{"compound": "Co₂Ir₃NiAl₆", "space_group": "Pm", "method": "DFT-r2SCAN", "formation enthalpy [eV atom⁻¹]": -0.84}
{"compound": "ScSb₃Se₄Te₂", "space_group": "Cm", "system": "uniaxial [010] strain of -3%, laterally clamped", "method": "mTASK", "hole effective mass m_h* harmonically averaged over directions [mₑ]": 0.485}
{"compound": "Zr₂CrAu", "space_group": "P4/mmm", "method": "DFT-r2SCAN", "electronic DOS in a window of about ±0.2 eV centered on the Fermi energy [states/eV per atom]": 0.846, "mean Fermi velocity ⟨v_F⟩ [10⁵ m/s]": 3.493}
{"compound": "AgSi2AsP2", "space_group": "Cc", "method": "DFT-HSE06", "calculated smallest valence-to-conduction band gap at the same k-point [eV]": 1.150}
{"compound": "CdHg2Zn2Te5", "space_group": "R3m", "method": "DFT-PBEsol", "B_0 [GPa]": 44}
{"compound": "Co2Rh3Pt2", "space_group": "C2/m", "method": "DFT-r2SCAN", "formation enthalpy [eV atom⁻¹]": -0.05}
{"compound": "SrV₂O₅", "space_group": "Pmmn", "method": "DFT-PBEsol", "VRH shear modulus G [GPa]": 43.86, "aggregate Young's modulus Y (VRH) [GPa]": 108.3, "largest single-site spin moment (m_max) [μB]": 0.680, "isotropic Poisson ratio (VRH)": 0.234, "longitudinal acoustic velocity (polycrystalline average) [km s⁻¹]": 5.423, "polycrystalline transverse sound velocity [km s⁻¹]": 3.194}
{"compound": "Hf₃ZrC₂Te₂", "space_group": "P3m1", "method": "rSCAN", "electronic DOS in a window of about ±0.2 eV centered on the Fermi energy [states/eV per atom]": 0.214}
{"compound": "NaAgBaCrV₂O₈", "space_group": "P3m1", "method": "rMS-RPBEl", "net magnetization [μB per atom]": 0.29}
{"compound": "ZnMn2TiO6", "space_group": "R3", "method": "DFT-HSE06", "hole effective mass m_h* harmonically averaged over directions [mₑ]": 3.075, "largest single-site spin moment (m_max) [μB]": 4.320}
{"compound": "Sr₂SnGeO₆", "space_group": "C2/m", "method": "DFT-r2SCAN", "formation enthalpy [eV atom⁻¹]": -2.49}
{"compound": "Ba₃SrAu₂O", "space_group": "C2/m", "method": "MACE-MPA-0 (machine-learned potential)", "mean atomic volume [Å³ per atom]": 33.3}